| Compound | System | Method | Remark | Log10 of the backward rate constant in s⁻¹ (300 °C, per site at unit coverages) |
|---|---|---|---|---|
| elementary step SiH₄(ads) + Br(ads) → SiH₃(ads) + HBr(ads) on Si-terminated Mo₃Si(110) at a precoverage of 7.4 Br nm⁻² | periodic surface cell of 1.35 square nanometres | harmonic transition-state theory on r2SCAN+rVV10//rev-vdW-DF2 | the same calculation in rev-vdW-DF2 missed its lab check on clean surfaces' barriers; the layer rearranges into a higher form than its reference, and a lower one may exist; an adsorbed state may be short-lived; the barrier may be too high, as the path starts above the reactants' lowest state; only an estimate, as no saddle converged | -14.5 |